Simulation summary

crystal	space group	theory	bulk modulus [GPa]
Lu1 O8 Ta2 Y1	C2	r2SCAN	169